Calculated properties

PBEsol predicts that the neutral V_{S} defect in InMo₃S₃ (P6₃/m) (28-atom cell, from the pure elements) has an E_f of 3.22 eV. HSE06 gives a neutral Ag-on-Si antisite in SrAgSi (P63/mmc) (24-atom cell, from the pure elements) (remark: doubtful: it includes the strain energy of another functional's geometry) an E_f of 0.10 eV. PBEsol gives the neutral Cᵢ defect in Ag₂In (Pnma) (24-atom cell, Ag-rich) an E_f of 3.74 eV. PBEsol predicts that a neutral In interstitial in ZnInGaSe3Te (P1) (35-atom cell, from the pure elements) has an E_f of 2.02 eV. HSE06 gives a neutral Pt vacancy (site 1 of 5) in La2Pt8P (Cm) (33-atom cell, from the pure elements) (remark: doubtful: it includes the strain energy of another functional's geometry) an E_f of 1.73 eV. PBEsol predicts that the neutral V_{Hg} defect in ordered Mg₀.₂₅Cd₀.₅Hg₀.₂₅S (Pm) (32-atom cell, from the pure elements) (remark: doubtful) has an E_f of 3.28 eV. r²SCAN predicts that the neutral V_{N} defect (site 1 of 2) in Hf₃N₆NbSc₂ (C2/m) (36-atom cell, from the pure elements) (remark: doubtful) has an E_f of 3.87 eV. PBEsol predicts that a neutral Cu-on-S antisite in BaCu3S3 (Pm-3n) (28-atom cell, from the pure elements) has an E_f of 2.88 eV.